Simulation summary

F-covered bixbyite In₂O₃(111) with 3.4 F atoms per nm², ligand transfer F* + HBr → Br* + HF, which hands Br to a top In atom (originally bonded to 3 O and 3 F), A = 1.78 nm² per surface cell by RPBE//r²SCAN+rVV10 (remark: r2SCAN+rVV10 missed its lab check on barriers; a barrierless path may exist) → relative energy of the transition state, with the separated reactants as zero 0.72 eV, transition-state energy relative to the adsorbed products 1.17 eV
a-GeO₂, reaction Ge-O + HBr → Ge-Br + H-O of one molecule with one Ge-O bond, for one 1.74 Å Ge–O bond selected for low product energy, attacked Ge coordinated by 4 O, leaving O by 2 Ge, Ge–O–Ge angle 136° by PBE0-D3(BJ) on r²SCAN+rVV10 geometries (remark: barely checked against measurements; a learned potential made the glass; probably about 0.2 eV too low, to judge by coupled cluster on molecules; the attacked bond doesn't fully break) → E(TS) − E(free molecule) − E(empty glass) 0.18 eV, barrier to reaction from the molecule's energetically most favourable state beside the bond 0.62 eV
organosilicate glass (SiCOH) with 25% of the bridging O atoms replaced by CH₂ (Si₃₂C₁₆O₄₈H₃₂ supercell), reaction Si-C + H2S → Si-SH + H-C of one molecule with one Si-C bond, scission of one 1.87 Å bond chosen for its low-lying transition state, with 2 O and 2 C around the attacked silicon and 2 H and 2 Si around the leaving carbon, whose other bonds lie 109°, 110° and 111° from it by r²SCAN on r²SCAN+rVV10 geometries (remark: barely checked against measurements; the glass is a bond-switching model; probably about 0.2 eV too low, to judge by coupled cluster on molecules) → E(TS) − E(free molecule) − E(empty glass) 2.11 eV, barrier to reaction from the molecule's energetically most favourable state beside the bond 2.41 eV
hydroxylated α-cristobalite SiO₂(101) (4.9 OH/nm², single silanols), etch step (*O)SiCl3 + HCl(g) + H2O(g) → *OH + H2O(g) + SiCl4(g) (HCl breaking the last Si-O back bond, with H2O as the proton's relay; once the site has reacted with 2 HCl), 1.63 nm² slab model by RPBE//r²SCAN+rVV10 (remark: r2SCAN+rVV10 missed its lab check on barriers; a higher saddle may lie on the way; the saddle covers only a later part of the step; the saddle covers only part of the step) → transition-state energy minus the sum of the isolated reactant energies 2.05 eV, backward activation energy Ea,b (adsorbed products as reference) 2.38 eV
a-La₂O₃, reaction La-O + H2 → La-H + H-O of one molecule with one La-O bond, attack on La bonded to 7 O, cleaving one typical 2.41 Å bond to O that links 3 La, at 104° and 122° to that bond by PBE0-D3(BJ) on r²SCAN+rVV10 geometries (remark: barely checked against measurements; a learned potential made the glass; other bonds change too; probably about 0.2 eV too low, to judge by coupled cluster on molecules; the search is unsure in glasses with a metal; the attacked bond doesn't fully break; includes a lasting rearrangement of the glass; the product is barely a minimum) → E(TS) − E(free molecule) − E(empty glass) 0.84 eV
Si₂₂C₂₂O₃₃H₆₆ model of organosilicate glass (SiCOH) with a methyl-to-silicon ratio of 1, reaction Si-O + CH3OH → Si-OCH3 + H-O of one molecule with one Si-O bond, one bond selected for low ETS, r = 1.63 Å, θ(Si–O–Si) = 132°, nearest neighbors of attacked Si: 3 O and 1 C, of leaving O: 2 Si by r²SCAN+rVV10 (remark: barely checked against measurements; the glass is a bond-switching model; probably about 0.2 eV too low, to judge by coupled cluster on molecules; the highest of 2 saddles) → E(TS) − E(free molecule) − E(empty glass) 0.95 eV, barrier to reaction from the molecule's energetically most favourable state beside the bond 1.52 eV
a-La₂Si₂O₇, reaction La-O + CH3OH → La-OCH3 + H-O of one molecule with one La-O bond, average of 2 typical bonds by r²SCAN on r²SCAN+rVV10 geometries (remark: barely checked against measurements; a learned potential made the glass; probably about 0.2 eV too low, to judge by coupled cluster on molecules; the search is unsure in glasses with a metal; the molecule may have easier ways to react) → E(TS) − E(free molecule) − E(empty glass) 2.23 eV
hydroxylated monoclinic HfO2(-111), with 2.3 terminal OH and 2.3 bridging OH per nm², reaction Co(CO)3(NO) → Co(CO)2(NO)* + CO (neutral ligand's displacement), 1.31 nm² cell by HSE06-D3(BJ)//r²SCAN+rVV10 (remark: not checked against measurements; a higher saddle may lie on the way; its electronic state is in doubt) → ΔE‡ measured from the infinitely separated reactants 0.00 eV, energy barrier of the reverse surface reaction, from adsorbed products 0.20 eV
a-TiSi₂O₆, reaction Si-O + H2O → Si-OH + H-O of one molecule with one Si-O bond, single site picked for low TS energy, d(Si–O) = 1.61 Å, attacked Si coordination 4 O, leaving O coordination 1 Si + 2 Ti, angles to the bond at that O = 111°, 138° by r²SCAN+rVV10 (remark: barely checked against measurements; a learned potential made the glass; other bonds change too; probably about 0.2 eV too low, to judge by coupled cluster on molecules; the search is unsure in glasses with a metal; the attacked bond doesn't fully break; counted from a lower form of the glass) → E(TS) − E(free molecule) − E(empty glass) -0.18 eV
a-ZrSiO₄, reaction Si-O + H2 → Si-H + H-O of one molecule with one Si-O bond, at a representative 1.67 Å Si–O bond, with the attacked Si coordinated by 4 O, and the leaving O by 1 Si and 2 Zr at 126° and 129° to that bond by rev-vdW-DF2 on r²SCAN+rVV10 geometries (remark: barely checked against measurements; a learned potential made the glass; probably about 0.2 eV too low, to judge by coupled cluster on molecules; the search is unsure in glasses with a metal) → E(TS) − E(free molecule) − E(empty glass) 2.36 eV
a-GeS₂, reaction S-S + H2O → S-OH + H-S of one molecule with one S-S bond, single S–S bond (2.06 Å) chosen for a low TS energy, attacked S with 1 S and 1 Ge neighbours, leaving S with 1 S and 1 Ge neighbours at an angle of 106° to the bond by PBE0-D3(BJ) on r²SCAN+rVV10 geometries (remark: barely checked against measurements; a learned potential made the glass; other bonds change too; probably about 0.2 eV too low, to judge by coupled cluster on molecules) → E(TS) − E(free molecule) − E(empty glass) 2.07 eV, barrier to reaction from the molecule's energetically most favourable state beside the bond 2.35 eV
β-Si3N4(0001) with 6.0 NH2 and 6.0 NH per nm², reaction N-H* + SiCl4 → N-SiCl3* + HCl (first ligand exchange), 1.50 nm² cell by r²SCAN+rVV10 (remark: this method missed its lab check on barriers; a lower path may exist) → ΔE‡ measured from the infinitely separated reactants -0.14 eV, reverse barrier (from the adsorbed state) 0.29 eV
amorphous GeSe, reaction Ge-Se + NH3 → Ge-NH2 + H-Se of one molecule with one Ge-Se bond, at one 2.5 Å bond picked for a low transition state, with the attacked Ge bonded to 2 Se, and the leaving Se to 2 Ge at an angle of 93° to the bond by r²SCAN on r²SCAN+rVV10 geometries (remark: barely checked against measurements; a learned potential made the glass; probably about 0.2 eV too low, to judge by coupled cluster on molecules; the attacked bond doesn't fully break) → E(TS) − E(free molecule) − E(empty glass) 1.51 eV, barrier to reaction from the molecule's energetically most favourable state beside the bond 1.81 eV
a-Y₂O₃, reaction Y-O + H2 → Y-H + H-O of one molecule with one Y-O bond, lowest identified by screening such bonds by rev-vdW-DF2 on r²SCAN+rVV10 geometries (remark: barely checked against measurements; a learned potential made the glass; probably about 0.2 eV too low, to judge by coupled cluster on molecules; the search is unsure in glasses with a metal; the molecule may have easier ways to react) → E(TS) − E(free molecule) − E(empty glass) 0.33 eV
hydroxylated rutile SnO2(110), with 4.7 terminal OH and 4.7 bridging OH per nm², etch step *Sn + *OH + HBr(g) → *Sn-Br + H2O(g) (HBr turning OH into H2O), 1.29 nm² slab model by HSE06-D3(BJ)//r²SCAN+rVV10 (remark: not checked against measurements; a higher saddle may lie on the way; a lower path may exist; sensitive to the slab's thickness; the saddle covers only a later part of the step) → transition-state energy minus the sum of the isolated reactant energies -0.11 eV
a-InGaZnO₄, reaction In-O + NH3 → In-NH2 + H-O of one molecule with one In-O bond, average of 3 typical bonds by rev-vdW-DF2 on r²SCAN+rVV10 geometries (remark: barely checked against measurements; a learned potential made the glass; probably about 0.2 eV too low, to judge by coupled cluster on molecules; the search is unsure in glasses with a metal; at some sites the attacked bond doesn't fully break) → E(TS) − E(free molecule) − E(empty glass) 2.34 eV
borophosphosilicate glass (BPSG) with 3 B and 2 P atoms per 14 Si atoms (Si₂₈B₆P₄O₇₅ cell), reaction P=O + H2 → P(H)-OH of one molecule with one P=O bond, representative site with d(P=O) = 1.45 Å, nearest-neighbour O at 1.45, 1.57, 1.57 and 1.58 Å from the attacked P, =O atom bound to 1 P by r²SCAN+rVV10 (remark: barely checked against measurements; the glass is a bond-switching model; probably about 0.2 eV too low, to judge by coupled cluster on molecules) → E(TS) − E(free molecule) − E(empty glass) 2.16 eV, barrier to reaction from the molecule's energetically most favourable state beside the bond 2.27 eV
Si(111) covered by 1 ML H (one per top Si atom), etch step (*Si)GeCl3 + Cl(g) → *Si• + GeCl4(g) (Cl• breaking the last Ge-Si back bond, from the Ge side), A = 1.15 nm² per surface cell by RPBE//r²SCAN+rVV10 (remark: r2SCAN+rVV10 missed its lab check on barriers; semilocal DFT tends to lower or remove radicals' barriers; without the halogen atom's spin-orbit coupling) → relative energy of the transition state, with the separated reactants as zero 0.12 eV
silicon-rich a-SiN:H ([H] = 13 at.%, cell composition Si₅₂N₅₆H₁₆), reaction Si-N + HCl → Si-Cl + H-N of one molecule with one Si-N bond, attack at Si bearing 1 H and 3 N, one 1.75 Å bond chosen as representative, leaving N attached to 3 Si with its other bonds 108° and 133° from it by rev-vdW-DF2 on r²SCAN+rVV10 geometries (remark: barely checked against measurements; the glass is a bond-switching model; probably about 0.2 eV too low, to judge by coupled cluster on molecules; the highest of 2 saddles) → E(TS) − E(free molecule) − E(empty glass) 1.75 eV, barrier to reaction from the molecule's energetically most favourable state beside the bond 0.64 eV
a-HfSiO₄, reaction Si-O + NH3 → Si-NH2 + H-O of one molecule with one Si-O bond, average of 3 typical bonds by PBE0-D3(BJ) on r²SCAN+rVV10 geometries (remark: barely checked against measurements; a learned potential made the glass; probably about 0.2 eV too low, to judge by coupled cluster on molecules; the search is unsure in glasses with a metal; at some sites the attacked bond doesn't fully break; the search may have missed a lower form; at some sites a higher saddle may lie on the way) → E(TS) − E(free molecule) − E(empty glass) 1.53 eV
Si₀.₅Ge₀.₅(100)-(2×1), with one Cl on each dimer atom, etch step (*Ge)SiCl3 + Cl(g) → *Ge• + SiCl4(g) (Cl• breaking the last Si-Ge back bond, from the Si side; once the site has reacted with 2 Cl2), at a site where one Si atom starts bonded to Cl at 2.07, Cl at 2.07, Cl at 2.09, Cl at 2.68, Ge at 2.55 Å, 1.22 nm² cell by HSE06-D3(BJ)//r²SCAN+rVV10 with a ωB97M-V cluster correction (remark: r2SCAN+rVV10 missed its lab check on barriers; includes the strain of a crowded layer; one random arrangement of the alloy; semilocal DFT tends to lower or remove radicals' barriers; without the halogen atom's spin-orbit coupling) → relative energy of the transition state, with the separated reactants as zero 0.43 eV